Calculated properties

According to ωB97M-V/C-PCM//B3LYP-D4, the aqueous cleavage of the Si-O bond of Si(OH)2F-OSiH3 (a cluster model of SiO2) by acid hydrolysis with H3O⁺ (6 further explicit waters, etchant at 1 mol/L, associative path) (remark: this method missed its lab check; probably too high, as the hydronium must stay beside the bond) has an overall free-energy barrier ΔG‡ (25 °C, largest climb from the reactants or any earlier minimum) of 79.6 kJ/mol and a lg(k/s⁻¹) per bond from Eyring theory at 25 °C and c(etchant) = 1 mol/L of -1.2.
At the PBE0-D3(BJ)/SMD//B3LYP-D4 level, the aqueous cleavage of the Zr-O bond of Zr(OH)3-OZr(OH)3 (a cluster model of ZrO2) by acid hydrolysis with H3O⁺ (3 further explicit waters, etchant at 1 mol/L, hydrolysis) (remark: this method missed its lab check; the metal has fewer neighbors than in many solids, so may react far more easily than its film; the metal may hold too few waters; ωB97M-V's barriers on metals are below measured ones; forms with a further bridge, which can be much lower, were left out) shows an overall free-energy barrier ΔG‡ (25 °C, largest climb from the reactants or any earlier minimum) of 45.8 kJ/mol and a lg(k/s⁻¹) per bond from Eyring theory at 25 °C and c(etchant) = 1 mol/L of 4.8.
At the LC-ωPBE-D3(BJ)/SMD//B3LYP-D4 level, OH⁻-mediated Zr–O bond scission in the ZrO2 model cluster Zr(OH)2F-OZr(OH)3 in water (hydrolysis reaction, 3 additional explicit waters, etchant concentration 1 mol/L) (remark: this method missed its lab check; the metal has fewer neighbors than in many solids, so may react far more easily than its film; the metal may hold too few waters; ωB97M-V's barriers on metals are below measured ones; forms with a further bridge, which can be much lower, were left out) shows an overall free-energy barrier ΔG‡ (25 °C, largest climb from the reactants or any earlier minimum) of 55.1 kJ/mol and a lg(k/s⁻¹) per bond from Eyring theory at 25 °C and c(etchant) = 1 mol/L of 3.1.
According to r2SCAN-D4/SMD//B3LYP-D4, neutral Ge–Si bond hydrolysis in Ge(OH)2F–SiH3 (SiGe cluster model) in water (neat H₂O, associative path, 3 added explicit H₂O) (remark: this method missed its lab check; ωB97M-V's barriers for Ge and SiGe are far above those from measured etch rates) has an overall free-energy barrier ΔG‡ (25 °C, largest climb from the reactants or any earlier minimum) of 171.6 kJ/mol and a base-10 logarithm of the per-bond Eyring rate (s⁻¹) in neat water at 25 °C of -17.3.
At the ωB97M-V/C-PCM//B3LYP-D4 level, the cleavage of the Si–N bond in the silicon nitride model cluster Si(OH)3-NHSiH3 by aqueous HF2⁻ in the presence of NH4⁺ (microsolvated by 3 additional H2O, c(preassociated etchant) = 1 mol/L, associative path) (remark: this method missed its lab check; ωB97M-V's Si-N barriers are far below those from measured etch rates) shows an overall free-energy barrier ΔG‡ (25 °C, largest climb from the reactants or any earlier minimum) of 52.3 kJ/mol and a log10 of the Eyring rate constant per bond (s⁻¹) at 25 °C and 1 M preassociated etchant of 3.6.
According to ωB97M-V/SMD//B3LYP-D4, the reaction of Si(NH2)2F-NH2 (SiN cluster model) with liquid water to break the Si-N bond (associative reaction in pure water with 3 more waters included explicitly, alternative to the lowest route found) (remark: this method missed its lab check; ωB97M-V's Si-N barriers are far below those from measured etch rates) has an overall free-energy barrier ΔG‡ (25 °C, largest climb from the reactants or any earlier minimum) of 70.2 kJ/mol.
According to PBE0-D3(BJ)/SMD//B3LYP-D4, the Sn(OH)3-NHSn(OH)3 + HF reaction in water (Sn–N cleavage, cluster model of an oxidized Sn nitride surface) (plus 3 explicit H2O, etchant conc. 1 M, route beginning with attachment of the incoming group to the metal) (remark: this method missed its lab check; the metal has fewer neighbors than in many solids, so may react far more easily than its film; the metal may hold too few waters; ωB97M-V's barriers on metals are below measured ones; forms with a further bridge, which can be much lower, were left out) has an overall free-energy barrier ΔG‡ (25 °C, largest climb from the reactants or any earlier minimum) of 53.9 kJ/mol and a lg(k/s⁻¹) per bond from Eyring theory at 25 °C and c(etchant) = 1 mol/L of 3.3.
According to LC-ωPBE-D3(BJ)/SMD//B3LYP-D4, the aqueous cleavage of the Si-F bond of Si(OSiH3)(OH)2-F (a cluster model of fluorinated SiO2) by acid hydrolysis with H3O⁺ (3 additional explicit H₂O, etchant at 1 mol L⁻¹, alternative pathway (associative) rather than the lowest found) (remark: this method missed its lab check; probably too high, as the hydronium must stay beside the bond) has an overall free-energy barrier ΔG‡ (25 °C, largest climb from the reactants or any earlier minimum) of 104.1 kJ/mol.
According to ωB97M-V/SMD//B3LYP-D4, Si–N bond cleavage in the silicon nitride cluster model SiF3-NHSiH3 by HF with H3PO4 in aqueous solution (associative alternative to the most favorable pathway found, 1 M etchant as a preformed complex, 3 added explicit waters) (remark: this method missed its lab check; rough, as a constrained structure stands in for a saddle; the vibrations don't confirm a saddle; ωB97M-V's Si-N barriers are far below those from measured etch rates) has an overall free-energy barrier ΔG‡ (25 °C, largest climb from the reactants or any earlier minimum) of 54.6 kJ/mol.
According to r2SCAN-D4/SMD//B3LYP-D4, the aqueous-phase reaction in which ClO⁻ oxidizes the Ge-Ge bond of the germanium model cluster Ge(GeH3)(OH)2-GeH3 (3 extra explicit H2O, [etchant] = 1 M, multistep oxidation pathway) (remark: this method missed its lab check; ωB97M-V's barriers for Ge and SiGe are far above those from measured etch rates) has an overall free-energy barrier ΔG‡ (25 °C, largest climb from the reactants or any earlier minimum) of 40.5 kJ/mol and a lg(k/s⁻¹) per bond from Eyring theory at 25 °C and c(etchant) = 1 mol/L of 5.7.
According to r2SCAN-D4/SMD//B3LYP-D4, the aqueous cleavage of the Ge-H bond of GeF3-H by F⁻ (3 further explicit waters, etchant at 1 mol/L, associative path) (remark: this method missed its lab check; ωB97M-V's barriers for Ge and SiGe are far above those from measured etch rates) has a largest free energy barrier at 25 °C measured from the reactants or any preceding on- or off-pathway minimum of 82.4 kJ/mol and a lg(k/s⁻¹) per bond from Eyring theory at 25 °C and c(etchant) = 1 mol/L of -1.6.
According to LC-ωPBE-D3(BJ)/SMD//B3LYP-D4, aq. HO2⁻ oxidation of Si(OH)3-SiH3 (Si-Si bond, Si cluster model) (non-concerted oxidation, 1 mol dm⁻³ etchant, no further explicit water molecules) (remark: this method missed its lab check; with so few waters the separated reactants lie too high, so the etchant seems too reactive) has an overall free-energy barrier ΔG‡ (25 °C, largest climb from the reactants or any earlier minimum) of 44.3 kJ/mol and a lg(k/s⁻¹) per bond from Eyring theory at 25 °C and c(etchant) = 1 mol/L of 5.0.